* (0001) rhombohedral La2Pt3Ge surface [R-3m]: DFT (r2SCAN) surface energy γ 1.0 J m⁻²
* orthorhombic ordered In0.5Al0.5N [Pmc21], Mg_i: a hydrogen-like model (on r2SCAN's band mass) (remark: a hydrogen-like estimate) donor depth below E_c 0.03 eV, deepest defect level measured from the nearest band edge 0.11 eV
* marcasite-type MnSb2 [Pnnm], (011) surface: DFT (r2SCAN) r²SCAN adsorption energy of H 0.40 eV, r²SCAN adsorption energy of N 0.23 eV, r²SCAN adsorption energy difference ΔE_H* − ΔE_N* 0.17 eV
* La6Pt2N [P21/c], (101) surface: DFT (r2SCAN) (remark: perhaps lowered by a distortion) surface energy γ 0.8 J m⁻²
* rhombohedral CaLu2Co9 [R-3m]: DFT (r2SCAN) rms group velocity of electrons at the Fermi energy 2.53 10⁵ m/s, a-axis plasma energy ħω_p 3.13 eV, intraband plasma frequency for b-axis polarisation 3.13 eV, plasma frequency along the c axis 3.26 eV
* orthorhombic Y2O2(CO3) [Cmcm]: DFT (r2SCAN) volume 12 Å^3/atom
* BaSb2F12 [P-1]: HSE06+D3 ΔE_f -2.8 eV atom⁻¹
* triclinic Ba8InRh7F40 [P-1]: hybrid DFT (HSE06) calculated SOC-corrected band gap 2.57 eV
* orthorhombic Ti36Si18C18Cl [Amm2], NM calculation: DFT (r2SCAN) volume 13 Å^3/atom
* rhombohedral Y6WO12 [R-3]: DFT (r2SCAN) elongation of the Wulff shape 1, Wulff shape flatness 1.15, Wulff area ratio A_{hkl}/A_total for the dominant form 64 %, weighted surface energy γ̄ (Wulff shape) 1.006 J m⁻², energy of formation of a 5 nm nanocrystal -3.508 eV atom⁻¹, ECS sphericity 0.85
* K2PtTe2 [Immm]: DFT (r2SCAN) ΔE_f -1.0 eV atom⁻¹
* Zr3GaC [Cmcm], (010) surface: DFT-PBEsol surface energy γ 1.9 J m⁻²
* SrCaPb [Pnma]: optB86b-vdW net magnetic moment μ 0.0 μB/atom
* NaBaYWO6 [F-43m]: hybrid DFT (HSE06) calculated direct band gap 3.96 eV
* triclinic NpSe2Br2 [P-1]: r2SCAN+rVV10 Wulff shape flatness 2.21, Wulff area ratio A_{hkl}/A_total for the dominant form 47 %, weighted surface energy γ̄ (Wulff shape) 0.21 J m⁻², energy of formation of a 5 nm nanocrystal -1.258 eV atom⁻¹
* hexagonal MnFe6Ge6 [P6/mmm]: DFT (r2SCAN) volume 14 Å^3/atom